Computed values

formula & symmetry & case & method & remark & result \\
\hline
NbN (niobium nitride) & P-6m2 & Bi diffusion by exchange with a vacancy, on the N sublattice, in a pair with one N vacancy & r2SCAN meta-GGA & - & Bader charge on Bi in the most stable configuration -0.69 e; μ(Bi) in the lowest-energy state 0 Bohr magnetons; ground-state relaxation volume 25.1 Å³; shortest Bi–Nb interatomic distance in the most stable configuration 2.49 Å; shortest Bi–N interatomic distance in the most stable configuration 3.02 Å \\
an extra Bi atom in amorphous W39Si23N38 & - & relaxed from the largest voids, mean over sites & r2SCAN meta-GGA & a learned potential made the glass & Bader effective charge of Bi at its stable site, positive for electron loss 0.74 e; V$_B$(Bi), relaxed site 21.3 Å³; magnetic moment of Bi at rest 0 Bohr magnetons; nearest-neighbor distance of Bi in the relaxed structure 2.42 Å \\
WC (tungsten carbide) & P-6m2 & Bi replacing W & r2SCAN meta-GGA & - & q$_{Bader}$(Bi) 1.10 e; local magnetic moment on Bi 0 Bohr magnetons; defect relaxation volume 8.6 Å³; minimum Bi-C distance 2.38 Å; minimum Bi-W distance 2.87 Å \\
MoC (molybdenum carbide) & P-6m2 & Bi replacing Mo & r2SCAN meta-GGA & - & q$_{Bader}$(Bi) 1.06 e; local magnetic moment on Bi 0 Bohr magnetons; defect relaxation volume 9.3 Å³; minimum Bi-C distance 2.39 Å; minimum Bi-Mo distance 2.85 Å \\